DFT results

When V6RuTl (space group Pm-3) (double counting: fixed, bands: r2scan, kelvin: 600) is calculated with r²SCAN+DMFT at 600 K with a fixed double counting, the magnetic-ion character at the poorer band edge in DMFT, set to 0 if gapless or if a wide band determines the gap is 0.00 %.
When the LiFe6Ge4(0001) surface (space group No. 166) is calculated with DFT-r2SCAN, the surface energy per unit area is 1.4 J m⁻².
When Rh4SnTe3 (space group No. 194) is calculated with DFT-r2SCAN, the theoretical E_g is 0.0 eV.
We ran r²SCAN+rVV10 on the Co2Rh(01-11) surface (space group No. 164) and found that its work function Φ is 5.1 eV.
We ran PBEsol+DMFT at 600 K with a fixed double counting, paramagnetic on V16Zn3Sn5 (space group No. 123) (double counting: fixed, bands: pbesol, kelvin: 600) and found that its charge gap of the paramagnetic DMFT solution is 0.0 eV, its mass renormalisation factor within DMFT is 1.43, its Sommerfeld coefficient γ per formula unit from DMFT is 78.4 mJ/(mol K²), its largest persistent on-site moment along one axis in the paramagnetic DMFT solution is 0.43 Bohr magnetons and its highest DMFT-calculated instantaneous local moment along the quantization axis is 2.00 Bohr magnetons.
When Mn4AlGe (space group No. 38) is calculated with DFT-r2SCAN, the maximum local magnetic moment is 3.69 Bohr magnetons, the saturation magnetisation μ_0M_s is 0.85 T, the magnitude of the spin polarisation P at the Fermi energy is 0.00 % and the min(E_non-FM) − E_FM is -123 meV per magnetic atom.
When CsAg (space group No. 221) is calculated with DFT-r2SCAN, the bulk modulus B_0 is 9 GPa.
When Tl5Si2 (space group No. 164) is calculated with DFT-r2SCAN, the theoretical density is 9.15 g/cm3, the formation energy with respect to competing phases is 46 meV atom⁻¹, the cohesive energy (E_coh) is 2.78 eV/atom and the density of states at the Fermi energy is 0.41 per eV per atom.
When Al2B5 (space group Cmmm) is calculated with DFT-r2SCAN, the theoretical density is 2.90 g/cm3, the formation energy with respect to competing phases is 35 meV atom⁻¹, the cohesive energy (E_coh) is 5.48 eV/atom and the density of states at the Fermi energy is 0.14 per eV per atom.
When Mg2Sc2Se5 (space group No. 12) is calculated with r²SCAN+rVV10, the theoretical min. direct gap is 1.86 eV.
We ran DFT-r2SCAN on Fe3IrPd2 (space group No. 123) and found that its maximum local magnetic moment is 3.38 Bohr magnetons, its saturation magnetisation μ_0M_s is 0.00 T, its magnitude of the spin polarisation P at the Fermi energy is 0.00 % and its min(E_non-FM) − E_FM is -54 meV per magnetic atom.
When the (0001) surface of 2H-SnS2 (space group P-3m1) is calculated with r²SCAN+rVV10, the E_vac − E_VBM is 7.1 eV. In the lab, SnS2 (P-3m1) shows an ionisation energy of 6.54 eV.